compound; symmetry; theory; volume [Å3/atom]
Cd4HgTe5; I-4m2; Stillinger-Weber (force field); 34
tetragonal AgCu2Hf2Pd; No. 139; WC; 16
Cs2PbBr4; C2/m; r²SCAN; 40
trigonal AsS2Sc3; No. 164; r²SCAN+SOC; 19
cubic Ba6PdSr2; No. 225; SevenNet-l3i5 (machine-learned potential); 60
monoclinic AgAlO8Se2; No. 12; r²SCAN; 13
trigonal As2LaPd2Sr; No. 164; r²SCAN; 23
tetragonal Hf2Si2W; No. 127; SevenNet-l3i5 (machine-learned potential); 17
tetragonal LaOPZn; No. 129; PBEsol; 17
orthorhombic Fe4GaV2W; No. 47; PBEsol; 12
cubic S2Sn; No. 205; r²SCAN; 21
tetragonal AgAuLiO4P; No. 82; MACE-MPA-0 (machine-learned potential); 13